First-principles data

We ran PET-MAD-S 1.6 (machine-learned potential) on PbZn3S4 in I-42m and found that its elastic tensor component C11 is 80.53 GPa, its elastic tensor component C12 is 56.56 GPa, its elastic tensor component C13 is 55.29 GPa, its elastic tensor component C33 is 65.10 GPa, its elastic tensor component C44 is -8.51 GPa and its highest Gamma-point phonon wavenumber of the calculated cell is 305.6 cm-1. We ran DFT-r2SCAN on Al3B2As5 in R3m and found that its calculated E_g (direct) is 0.759 eV. We ran DFT-r2SCAN on La4CuIn3 in Pmm2 (-0.5% uniaxial strain along [010]) and found that its length of lattice vector a is 4.602 Å, its lattice constant b is 4.772 Å, its c lattice constant is 11.30 Å, its theoretical density is 6.447 g cm⁻³, its mean nearest-neighbour (NN) spacing is 2.995 Å and its smallest first-neighbour distance of lanthanum is 3.036 Å. When LaPdSi in I41md (+2.25% uniaxial strain along [110], other dimensions held) is calculated with DFT-PBEsol, the lowest zone-center optical phonon frequency (negative if imaginary) is 68.91 cm-1. We ran HSE12 on FrKBrCl in P2/m and found that its electron effective mass is 0.38 m_e. We ran PET-OMat-S (machine-learned potential) on Sr2Cu2InSi in P4mm and found that its ΔH_f is -0.25 eV per atom. When HfTaZn2 in P4/mmm is calculated with DFT-HSE06 (remark: doubtful: it includes the strain energy of another functional's geometry), the ΔH_f is -0.03 eV per atom. When PtHg2Zn3 in P4/mmm is calculated with r2SCAN+SOC, the cell volume per atom is 16.9 Å³/atom. When Pb3HgSnS5 in R3m is calculated with DFT-HSE06, the cell volume per atom is 24.9 Å³/atom. When Cu2InAuSn2 in P-4m2 is calculated with BLYP, the density of states within about 0.2 eV of the Fermi energy is 0.413 states/eV per atom. When KCN in Pmmn is calculated with DFT-HSE06, the calculated band gap is 6.89 eV. We ran r2SCANh on Al2NP in P3m1 and found that its cell volume per atom is 14.9 Å³/atom.